DFT results

r²SCAN predicts that CaCuP (P6_3/mmc, hexagonal) (wavelength: 827, thickness: 10) has an optical reflectivity at a wavelength of 827 nm of 36 %, a plasmonic quality factor −ε_1/ε_2 at 827 nm of 0.00, a color coordinate L* of 75, a colour coordinate a* of 1, a CIELAB b* of 0.0 and a CIE 1976 a,b chroma of 1.